{"compound": "a-HfO₂ on a-SiO₂", "system": "O vacancy with added H (charge +1; at the interface; nearest its centre are H at 0.0 Å, Si at 1.5 Å and Hf at 2.3 Å) in a stack", "method": "PBEsol on HSE06 geometries", "remark": "atoms' shifts narrowly missed their lab check; one small model of the interface", "defect-induced initial-state ΔEB(Si 2p) for one atom at a distance of 1.5 Å from the defect center [eV]": 0.69, "defect-induced initial-state ΔEB(Hf 4f) for one atom at a distance of 2.3 Å from the defect center [eV]": 0.45, "defect-induced initial-state ΔEB(O 1s) for one atom at a distance of 2.4 Å from the defect center [eV]": 0.51, "defect-induced initial-state ΔEB(O 1s) for one atom at a distance of 2.5 Å from the defect center [eV]": 0.54, "initial-state O 1s core-level shift (CLS) in binding energy due to the defect for a single atom at 2.6 Å from its centre (lower in value of 2 inequivalent sites there) [eV]": 0.56, "defect-induced initial-state O 1s binding-energy shift for one atom 2.6 Å from the defect center (higher-valued of 2 site types at that distance) [eV]": 0.66}
{"compound": "SiO₂ on polar GaN surfaces", "system": "O vacancy (charge 0; 2.5 Å into the amorphous SiO2 from the interface at the Ga face (0001) of GaN; nearest its centre are Si at 1.4 Å, Si at 1.4 Å and O at 2.1 Å) in a stack", "method": "PBEsol on HSE06 geometries", "remark": "atoms' shifts narrowly missed their lab check; one small model of the interface", "initial-state Si 2p core-level shift (CLS) in binding energy due to the defect for a single atom at 1.4 Å from its centre (lower in value of 2 inequivalent sites there) [eV]": -0.31, "defect-induced initial-state Si 2p binding-energy shift for one atom 1.4 Å from the defect center (higher-valued of 2 site types at that distance) [eV]": -0.10, "defect-induced initial-state ΔEB(O 1s) for one atom at a distance of 2.1 Å from the defect center [eV]": 0.49, "defect-induced initial-state ΔEB(O 1s) for one atom at a distance of 2.2 Å from the defect center [eV]": 0.06, "defect-induced initial-state ΔEB(O 1s) for one atom at a distance of 2.5 Å from the defect center [eV]": -0.07, "initial-state ΔBE(O 1s) due to the defect (single atom, 3rd highest ΔBE of 3 site types 2.6 Å from defect center) [eV]": -0.10}
{"compound": "HfO₂/SiO₂ on strained Si₀.₇₅Ge₀.₂₅(001) lattice-matched in plane to Si", "system": "O vacancy with added H and OH (charge 0; 0.2 Å into the amorphous SiO2 from the Si0.75Ge0.25/SiO2 interface at the channel's upper face; nearest its centre are O at 1.0 Å, H at 1.2 Å and Si at 1.5 Å) in a stack", "method": "PBEsol on HSE06 geometries", "remark": "atoms' shifts narrowly missed their lab check; one small model of the interface; the alloy is an ordered stand-in", "defect-induced initial-state ΔEB(Si 2p) for one atom at a distance of 5.5 Å from the defect center [eV]": 0.00, "defect-induced initial-state ΔEB(Si 2p) for one atom at a distance of 5.6 Å from the defect center [eV]": 0.02}
{"compound": "SiO₂/Si(001) stack (structure 3)", "system": "Si vacancy with added 3 H (charge +1; 3.3 Å into the Si from the interface; nearest its centre are H at 1.1 Å, H at 1.2 Å and H at 1.2 Å) in a stack", "method": "PBEsol on HSE06 geometries", "remark": "atoms' shifts narrowly missed their lab check; one small model of the interface", "defect-induced initial-state ΔEB(Si 2p) for one atom at a distance of 2.5 Å from the defect center [eV]": -0.01, "defect-induced initial-state ΔEB(Si 2p) for one atom at a distance of 2.6 Å from the defect center [eV]": 0.00, "defect-induced initial-state ΔEB(Si 2p) for one atom at a distance of 2.7 Å from the defect center [eV]": -0.09, "defect-induced initial-state ΔEB(Si 2p) for one atom at a distance of 2.8 Å from the defect center [eV]": 1.11, "defect-induced initial-state ΔEB(Si 2p) for one atom at a distance of 3.6 Å from the defect center [eV]": 0.25, "defect-induced initial-state ΔEB(Si 2p) for one atom at a distance of 3.8 Å from the defect center [eV]": 0.47}
{"compound": "Hf₀.₅Zr₀.₅O₂/SiO₂/Si(001)", "system": "Si dangling bond (backed by two Si and one O) (charge +1; 1.0 Å into the Si from the Si/SiO2 interface at the channel's lower face; nearest its centre are Si at 0.0 Å, O at 1.6 Å and Si at 2.3 Å) in a stack", "method": "PBEsol on HSE06 geometries", "remark": "atoms' shifts narrowly missed their lab check; one small model of the interface", "defect-induced initial-state ΔEB(Si 2p) for one atom at a distance of 0.0 Å from the defect center [eV]": 1.33, "defect-induced initial-state ΔEB(O 1s) for one atom at a distance of 1.6 Å from the defect center [eV]": 0.94, "defect-induced initial-state Si 2p binding-energy shift averaged over 2 atoms 2.3 Å from the defect center [eV]": 0.62, "defect-induced initial-state ΔEB(Si 2p) for one atom at a distance of 3.0 Å from the defect center [eV]": 0.42, "defect-induced initial-state ΔEB(Si 2p) for one atom at a distance of 3.2 Å from the defect center [eV]": 0.49, "defect-induced initial-state ΔEB(Si 2p) for one atom at a distance of 3.4 Å from the defect center [eV]": 0.39}
{"compound": "Si₄O₅N₂-on-silicon system with (001) substrate orientation", "system": "regular Si-Si bond with added 2 H (charge +2; 0.6 Å into the Si from the interface; nearest its centre are H at 0.7 Å, Si at 1.3 Å and O at 2.2 Å) in a stack", "method": "PBEsol on HSE06 geometries", "remark": "atoms' shifts narrowly missed their lab check; one small model of the interface", "defect-induced initial-state ΔEB(Si 2p) for one atom at a distance of 3.3 Å from the defect center [eV]": 0.75, "initial-state Si 2p binding-energy shift caused by the defect (one atom 3.4 Å from the defect's centre, the 4th highest in value of 4 sorts there) [eV]": 0.66, "initial-state ΔBE(Si 2p) due to the defect (single atom, 3rd highest ΔBE of 4 site types 3.4 Å from defect center) [eV]": 0.83, "defect-induced initial-state Si 2p binding-energy shift for one atom 3.4 Å from the defect center (2nd highest value among 4 site types at that distance) [eV]": 1.13, "initial-state Si 2p BE shift due to the defect for the atom with the highest of 4 distinct values 3.4 Å from its center [eV]": 1.21, "defect-induced initial-state ΔEB(N 1s) for one atom at a distance of 3.4 Å from the defect center [eV]": 2.52}
{"compound": "SiO₂ over Si₃N₄", "system": "N dangling bond (backed by two Si) with Se in place of the N (charge 0; 4.2 Å into the amorphous Si3N4 from the interface; nearest its centre are Se at 0.0 Å, Si at 2.1 Å and Si at 2.2 Å) in a stack", "method": "PBEsol on HSE06 geometries", "remark": "atoms' shifts narrowly missed their lab check; one small model of the interface", "initial-state Si 2p core-level shift (CLS) in binding energy due to the defect for a single atom at 3.0 Å from its centre (lower in value of 2 inequivalent sites there) [eV]": -0.04, "defect-induced initial-state Si 2p binding-energy shift for one atom 3.0 Å from the defect center (higher-valued of 2 site types at that distance) [eV]": 0.09, "defect-induced initial-state ΔEB(Si 2p) for one atom at a distance of 3.1 Å from the defect center [eV]": 0.02, "defect-induced initial-state ΔEB(N 1s) for one atom at a distance of 3.1 Å from the defect center [eV]": 0.07, "initial-state N 1s core-level shift (CLS) in binding energy due to the defect for a single atom at 3.2 Å from its centre (lower in value of 2 inequivalent sites there) [eV]": -0.23, "defect-induced initial-state N 1s binding-energy shift for one atom 3.2 Å from the defect center (higher-valued of 2 site types at that distance) [eV]": -0.08}